Within CCSD(T)//ωB97X-D3(BJ), gaseous O3 (name: ozone) (remark: not checked against measurements) is found to have an EA_vert of 2.02 eV and a vertical detachment energy of the anion of 2.46 eV.